Calculated properties

Compound & Symmetry & Case & Functional & Remark & Result \\
\hline
amorphous In2O3 & - & O atom (bonded to 4 In at 2.10 to 2.38 Å), defect-free, quenched sample 4 & HSE06 on r²SCAN geometries & such values missed their lab check; a learned potential made the glass & quadrupole coupling C_Q of ¹⁷O -1.48 MHz \\
bare (0001) face of ruthenium & - & reaction C6H17N2Si* + H2O → SiMe2(NMe2)2 + OH* at a full inhibitor layer of bis(dimethylamino)dimethylsilane (bound by SiMe2(NMe2)2 → SiC6H17N2* + ½ H2; 1.9 per nm²), 1.57 nm² cell, gas at 10 Pa & transition-state theory on rev-vdW-DF2//r²SCAN+rVV10 & r2SCAN+rVV10 missed its lab check on layers' densities and losses; the loss may only thin the layer; the reference surface relaxed to a lower form & log10 of the net rate per site in s⁻¹, ignoring competing reactions (150 °C) -4.0; log10 of the net rate per site in s⁻¹, ignoring competing reactions (250 °C) -3.0; log10 of the net rate per site in s⁻¹, ignoring competing reactions (350 °C) -2.3; log10 of the net rate per site in s⁻¹, ignoring competing reactions (450 °C) -1.8 \\
MoCp(CO)3 adsorbed on Mo(110) & - & - & optB88-vdW//rev-vdW-DF2 & the same calculation in rev-vdW-DF2 missed its lab check & formation energy (against Mo(s), CH4(g), H2O(g) and H2(g)) 5.42 eV \\
CH$_3$* on the Si-terminated hexagonal MoSi$_2$(10-11) surface & - & - & detailed balance with unit sticking on rev-vdW-DF2 & this method missed its lab check on binding energies & log10 of the desorption rate constant in s⁻¹ (200 °C) -8.9; log10 of the desorption rate constant in s⁻¹ (300 °C) -4.5; log10 of the desorption rate constant in s⁻¹ (400 °C) -1.5 \\
corundum (Al$_2$O$_3$) & - & native O interstitial, charge -1, spin 1/2, about C2 symmetry, nucleus: Al with 7 O at 1.85 to 2.14 Å, 1.85 Å from the atom with the most spin, mean of 2 alike & HSE & this charge is never the stable one & quadrupole coupling eQVzz/h of ²⁷Al 2.27 MHz; field-gradient asymmetry η 0.52; net spin on the atom (in its Voronoi cell) -0.008 electrons; net s spin on the atom (in its PAW sphere) -0.004 electrons; net p spin on the atom (in its PAW sphere) -0.004 electrons \\
ligand-exchange pathway from WCl$_6$ + AlH$_3$ to WHCl$_5$ + AlH$_2$Cl in the gas phase & - & - & ωB97X-D3(BJ) & - & W-Cl distance (reacting bond in the first reactant) 2.27 Å; W-Cl Mayer bond order (reacting bond in the first reactant) 1.17; Hirshfeld charge on the W in the first reactant 0.57 e; Al-H distance (reacting bond in the second reactant) 1.59 Å; Al-H Mayer bond order (reacting bond in the second reactant) 0.95; Hirshfeld charge on the Al in the second reactant 0.49 e \\
aqueous oxidation of the Si-H bond of Si(SiH3)3-H (a cluster model of silicon) by H2O2 with HCl & - & 3 further explicit waters, etchant at 1 mol/L, its parts already together, one-step oxidation & ωB97M-V/SMD//B3LYP-D4 & this method missed its lab check; probably too high, as this functional overestimates saddles with a long O-O bond & electronic energy of the transition state relative to the separated reactants (Si-O forms, H-O forms, Si-H breaks, O-O breaks and H transfer) 94.6 kJ/mol \\
L12 Ir$_3$Zr & - & r2SCAN structure & r²SCAN & - & mean Fermi velocity 6.68 ×10⁵ m/s \\
amorphous InGaZnO4 (cooled at 270 K/ps) & - & O atom (bonded to 1 In and 2 Ga; 2.78 Å from the defect) at an O vacancy (charge +2; the missing O was bonded to 1 Ga and 2 Zn; nearest metals Zn at 2.2 Å, Zn at 2.4 Å, Ga at 2.5 Å, Ga at 2.7 Å and Ga at 2.7 Å) & r²SCAN & not checked against measurements; a learned potential made the glass; includes a lasting rearrangement of the glass; without the cell's charged background, about 0.2 eV higher per unit of positive charge; with the core hole its sign may differ & initial-state O 1s binding-energy shift (relative to its element's mean in the defect-free film) -0.34 eV; initial-state O 1s binding-energy shift (relative to the same atom without the defect) 0.08 eV \\
aqueous cleavage of the Ge-O bond of GeH(GeH3)2-OH (a cluster model of germanium) by HF2⁻ & - & 3 further explicit waters, etchant at 1 mol/L, an alternative to the lowest path found, associative path & PBE0-D3(BJ)/SMD//B3LYP-D4 & this method missed its lab check; rough, as a constrained structure stands in for a saddle & Gibbs energy barrier at 25 °C (largest rise from the reactants or any minimum reached first) 56.7 kJ/mol \\
dissociation of adsorbed AlBr$_3$ into adsorbed AlBr$_2$ and an adsorbed Br atom on Al-terminated γ-TiAl(110) & - & - & rev-vdW-DF2 & this method missed its lab check & activation barrier from the adsorbed reactant 0.07 eV; energy of the transition state relative to the gas-phase reactant -2.04 eV \\
amorphous In-Ga-Zn oxide (In:Ga:Zn = 3:1:2) & - & O atom (bonded to 1 In, 1 Ga and 1 Zn at 1.83 to 2.12 Å), defect-free, quenched sample 4 & r²SCAN & such values missed their lab check; a learned potential made the glass & quadrupole coupling C_Q of ¹⁷O 4.85 MHz; field-gradient asymmetry η 0.86 \\
wurtzite GaN with 16.7% Mg and 8.33% Ta on the cation sublattice & - & stress-free, one quasi-random Ga36Mg8Ta4N48 cell & GGA-PBEsol & not checked against measurements & electromechanical coupling kt² 3.3 % \\
vacant O site near the boundary between non-crystalline HfO$_2$ and non-crystalline InGa$_3$Zn$_2$O$_8$ & - & 0.1 Å into the amorphous HfO2 from interface 2, total charge +2, reaction: H in the O vacancy + H on a nearby anion → the vacancy + H2 & r²SCAN & one path at one site in one model; not checked against measurements & reverse barrier 0.22 eV \\
4H-CSi & P6$_3$mc, No. 186 & complex formed by an O substitutional on C and a Si monovacancy, in its lowest form at each charge & HSE & not checked against measurements & lowest principal value of the elastic dipole (positive if it expands the crystal) (charge 0) -5.3 eV; middle principal value of the elastic dipole (positive if it expands the crystal) (charge 0) -3.9 eV; highest principal value of the elastic dipole (positive if it expands the crystal) (charge 0) 6.0 eV \\
otherwise H-passivated Si(001)-(2 × 1) surface & - & reaction Ga(C2H5)2* → GaH(C2H5)* + C2H4(g) (β-hydride elimination; the group's β H atom goes to the Ga atom that bore the alkyl) at the two atoms of one dimer (Si-Ga(C2H5)2 and Si-H), 2.36 nm² cell & rev-vdW-DF2//r²SCAN+rVV10 & not checked against measurements; the products lie above the transition state; the saddle covers only part of the step & activation barrier (from the start of the path) 1.29 eV; overall barrier (largest rise from any state to a later one, desorption included) 1.40 eV \\
the reaction IrCl(CO)3* + B* → Ir(CO)3* + BCl* on Ir(111) & - & - & rev-vdW-DF2 & - & Ir-Cl distance in the transition state (breaking bond) 2.75 Å; Cl-B distance in the transition state (forming bond) 2.52 Å; magnitude of the transition state's imaginary frequency (rigid slab) 94 cm-1; net Bader charge on the adsorbate in the transition state 0.02 e; zero-point correction to the forward barrier -0.01 eV \\
the gas-phase dissociative ionization e⁻ + Hf(NEt2)2 → Hf(NEt2) + NEt2⁺ (rearranged) + 2 e⁻ & - & - & ωB97M-V//ωB97X-D3(BJ) & not checked against measurements & thermochemical threshold energy at 0 K 8.82 eV \\
Al$_7$BN$_8$ & Cm, No. 8 & As interstitial defect, an ordered alloy & G₀W₀@r²SCAN + r²SCAN relaxation energies & a lower state may be missing; the host's gap may be too narrow; not converged with the cell's size; not checked against measurements & transition level above valence band (+2/+1) 2.70 eV; transition level above valence band (+1/0) 3.37 eV; transition level above valence band (0/-1) 3.47 eV; transition level above valence band (-1/-2) 4.79 eV \\
MgCp2 adsorbed on α-cristobalite SiO2(101) with 2.4 OSiMe3 and 2.4 OH per nm² & - & coverage 0.61 per nm², intact & ωB97M-V//r²SCAN+rVV10 & not checked against measurements; one of several forms of this termination & adsorption energy (negative if bound) -0.52 eV \\
pristine C54-TiSi$_2$(001) & - & tricarbonyl(trimethylenemethane)ruthenium adsorbed on a full inhibitor layer of acetylacetone (enol) (bound by Hacac → C5H7O2* + H*; 2.6 per nm²), 1.57 nm² cell & transition-state theory on rev-vdW-DF2//r²SCAN+rVV10 & not checked against measurements; the slab has a lower form; with estimated vibrations & log10 of the rate constant of molecular desorption in s⁻¹ (150 °C) 12.6 \\
CTa & Fm-3m, No. 225 & Li interstitial defect & PBEsol on r²SCAN geometries & not checked against measurements & solution energy (against bulk Li) 4.45 eV \\
gas-phase dissociative ionization e⁻ + MoCpCl(CO)2 → MoCpCl(CO)⁺ + CO + 2 e⁻ & - & - & B2GP-PLYP-D3(BJ)//ωB97X-D3(BJ) & not checked against measurements; a ground state's spin is unsure & thermochemical threshold energy at 0 K 8.63 eV \\
aqueous-phase deprotonation [Ga(C$_2$H$_7$NO)(H$_2$O)$_4$]³⁺ → [Ga(C$_2$H$_7$NO)(OH)(H$_2$O)$_3$]²⁺ + H⁺ & - & ligand, in any protonation state: ethanolamine & LC-ωPBE-D3(BJ)/SMD//B3LYP-D4 with no outer waters and a literature proton hydration energy & the same calculation in ωB97M-V/SMD missed its lab check; the method's mean absolute error on like measurements is 4.1 log units & pKa at 25 °C -1.3 \\
Al(111) surface, no adsorbates or surface termination groups & - & reaction Mo(CO)6 → Mo(CO)5* + CO* (dissociative adsorption), 1.10 nm² cell & rev-vdW-DF2//r²SCAN+rVV10 & r2SCAN+rVV10 missed its lab check on barriers & activation barrier (from the adsorbed state) 0.67 eV; transition-state energy (relative to the separated reactants) 0.34 eV; reverse barrier 0.93 eV; overall barrier (largest rise from any state to a later one) 0.67 eV \\
Au & Fm-3m & slip by 1/2[110] on (001) & RPBE on r²SCAN geometries & not checked against measurements & unstable stacking fault energy (relaxed only along the normal) 217 mJ/m² \\
O$_2$ on H-covered Co(0001) (θ_H = 1 ML, fcc hollows) & - & coverage 1.19 per nm², reacted: O2H (with H from the surface, on Co) & r²SCAN+rVV10 & not checked against measurements; other products may be lower & reactive adsorption energy from the gas (negative if exothermic) -1.18 eV \\
ordered Hf$_{0.5}$Zr$_{0.5}$O$_2$ & Pc, No. 7 & Ga substitutional on Hf, net spin 2 μB at charge +1 and 1 μB at charge 0, in a metastable form at charge 0 & r²SCAN & the same atoms are lower as another defect; one charge would lose its carrier to a band; from an extrapolated curve; such values missed their lab check & relaxation energy (charge +1, from the geometry of charge 0) 0.71 eV; Huang Rhys factor (charge +1, from the geometry of charge 0) 26 \\
gas-phase reaction Rh(CO)3 → Rh(CO)2 + CO & - & - & PBE0-D3(BJ) & - & Rh-C distance to the leaving ligand in the reactant 1.935 Å; total Wiberg-Mayer bond order to the leaving ligand 0.80; relaxed force constant of the bond that breaks 206 N/m; Bader charge on the leaving ligand in the reactant -0.13 e; electronic dissociation energy to unrelaxed fragments 159 kJ/mol \\
beta-N$_4$Si$_3$ & - & Fe interstitial defect, net spin 3 μB at charge -1 and 2 μB at charge -2, in a metastable form at charge -1 & r²SCAN & a lower electronic state was found; such barriers missed their lab check, and real ones can be far lower & classical capture barrier from the configuration-coordinate curves (electron capture at charge -1) 0.03 eV; Marcus capture barrier (electron capture at charge -1) 0.01 eV; Marcus capture barrier (hole capture at charge -2) 0.69 eV \\
rocksalt SrO/BaO (001) superlattice & - & 3 and 1 cation planes in turn, stress-free, space group P4/mmm, pseudocubic axes a ≤ b, single domain at 0 K and fixed strain & r²SCAN+rVV10 with PBEsol's Born charges and ε∞ & not checked against measurements & permittivity between fields of ±1 MV/cm (normal to the layers) 39.0; polarization induced by 1 MV/cm (normal to the layers) 3.36 μC/cm²; energy density stored at 1 MV/cm (normal to the layers) 1.63 J/cm³ \\
P(CH$_3$)$_3$/Cu(111) & - & - & rev-vdW-DF2 & - & shortest bond from adsorbate P to surface Cu 2.26 Å; C-P bond length within the adsorbate 1.83 Å \\